Computed values

TiRuO4 (Cmmm), (010) surface, 10.0 Å film; DFT (PBE); electron work function: 5.69 eV
Ba2CuHgS4 (P4/mmm), neutral Cu vacancy, 32-atom cell; DFT (PBEsol) (remark: doubtful); near-Fermi-level density of states (DOS, window half-width ≈ 0.4 eV): 0.187 states/eV per atom
SnSiO4 (Fmmm); DFT (PBEsol); ΔE<sub>f</sub>: -2.02 eV per atom
monoclinic BiInSb<sub>6</sub>Te<sub>12</sub> (Pm); PBE+D3; ΔE<sub>f</sub>: -0.17 eV per atom
wurtzite AsGa (11-20) (P6<sub>3</sub>mc), 12.0 Å thick film; DFT (PBE); IP: 5.01 eV; vs experiment: AsGa (phase not stated): ionisation energy = 5.47 eV (photothreshold)
hexagonal MoS<sub>4</sub>Zr (P-6m2); DFT (r2SCAN); near-Fermi-level density of states (DOS, window half-width ≈ 0.4 eV): 0.148 states/eV per atom
RhCo (R-3m), (10-10) surface, 5.3 Å film; DFT (PBEsol); electron work function: 4.43 eV
monoclinic Ge<sub>2</sub>S<sub>2</sub>SeSn<sub>2</sub>Te (Pm); rSCAN (remark: doubtful: it includes the strain energy of another functional's geometry); ΔE<sub>mix</sub> vs. Pm Sn<sub>2</sub>Ge<sub>2</sub>Se<sub>3</sub>Te and Pm Sn<sub>2</sub>Ge<sub>2</sub>S<sub>3</sub>Te: -0.233 meV atom⁻¹
rhombohedral CdTe<sub>2</sub>Zn (11-20) (R3m), 9.0 Å thick film; DFT (PBEsol); calculated minimum direct band gap: 1.533 eV
cubic Pt (001) (Fm-3m), 5.9 Å thick film; revPBE; near-Fermi-level density of states (DOS, window half-width ≈ 0.2 eV): 1.819 states/eV per atom
BaMg2 (P63/mmc), (10-10) surface, 11.4 Å film; SevenNet-0 (machine-learned potential); surface energy γ: 0.22 J m-2
tetragonal Mo<sub>4</sub>Ta (I4/m); DFT-LDA; ΔE<sub>f</sub>: -0.11 eV per atom